First-principles data

With LDA, we obtain for Zn4ZrSnSiGeN8 [P1] (remark: doubtful: it includes the strain energy of another functional's geometry) an enthalpy of formation of -0.77 eV/atom.

With GGA-PBEsol, we obtain for WSiC2 [P3m1] an enthalpy of formation of 0.29 eV/atom.

With PET-OMat-S (machine-learned potential), we obtain for AlBiNi2 [Pmn2_1, #31] an enthalpy of formation of -0.18 eV/atom.

Calculations on As3GaIn5PSb2 [Cm, #8] with revPBE (remark: doubtful: it includes the strain energy of another functional's geometry) yield an enthalpy of formation of -0.21 eV/atom.

Calculations on CdPbTe2 [R3m, #160] with PET-OMat-S+D3(BJ) (machine-learned potential) yield an enthalpy of formation of -0.14 eV/atom.

Calculations on AuCuSn2 [P-6m2, #187] with GGA-PBE yield an enthalpy of formation of -0.12 eV/atom.

Calculations on AuCuSn8 [C222, #21] with WC (remark: doubtful: it includes the strain energy of another functional's geometry) yield an enthalpy of formation of -0.04 eV/atom.

With GGA-PBEsol, we obtain for Cd2Hg6SSeTe6 [R3m, #160] an enthalpy of formation of -0.20 eV/atom.

With PET-OMat-S (machine-learned potential), we obtain for AlGa2P3 [Imm2, #44] an enthalpy of formation of -0.49 eV/atom.

Calculations on a freestanding sheet of ordered In0.5Ga0.5Se [R3m, #160] (1-layer-thick film) with PBE+D3(BJ) yield an enthalpy of formation of -0.43 eV/atom.

Calculations on Ge4SSe2Te [Pm, #6] with MS2 (remark: doubtful: it includes the strain energy of another functional's geometry) yield an enthalpy of formation of -0.15 eV/atom.

With PET-OMat-S (machine-learned potential), we obtain for Ni2Pt4Si3 [Amm2, #38] an enthalpy of formation of -0.63 eV/atom.

Calculations on ordered NiGe0.25Si0.75 [Pm, #6] with SevenNet-0 (machine-learned potential) yield an enthalpy of formation of -0.45 eV/atom.

With LDA, we obtain for Al4GeO8 [C2/m, #12] (remark: doubtful: it includes the strain energy of another functional's geometry) an enthalpy of formation of -3.12 eV/atom.

Calculations on Cd3MgO6Zn2 [P31m, #157] with GGA-PBEsol yield an enthalpy of formation of -1.40 eV/atom.

With PET-OMat-S (machine-learned potential), we obtain for AuCdSb [F-43m] an enthalpy of formation of -0.04 eV/atom.

With PBE+D3(BJ), we obtain for AuGaO3 [Cc, #9] (remark: doubtful: it includes the strain energy of another functional's geometry) an enthalpy of formation of -0.81 eV/atom.

Calculations on Al4Tb [Imma, #74] with PET-OMat-S (machine-learned potential) yield an enthalpy of formation of -0.35 eV/atom.

With LDA, we obtain for Zr2Sn3Se10 [C2/m] (remark: doubtful: it includes the strain energy of another functional's geometry) an enthalpy of formation of -0.68 eV/atom.

Calculations on AsGaInSb [R3m, #160] with PET-OMat-S (machine-learned potential) yield an enthalpy of formation of -0.12 eV/atom.

With PET-MAD-S 1.6 (machine-learned potential), we obtain for a freestanding sheet of PdPtS4 [P2/m, #10] (1-layer-thick film) (remark: doubtful: it includes the strain energy of another functional's geometry) an enthalpy of formation of -0.35 eV/atom.

With MACE-MPA-0 (machine-learned potential), we obtain for COZr6 [P312, #149] an enthalpy of formation of -0.92 eV/atom.

With r²SCAN, we obtain for Al3AsIn3PSb4 [Cm, #8] (remark: doubtful: it includes the strain energy of another functional's geometry) an enthalpy of formation of -0.25 eV/atom.

Calculations on TaMoN2 [P-3m1] with GGA-PBEsol yield an enthalpy of formation of -0.89 eV/atom.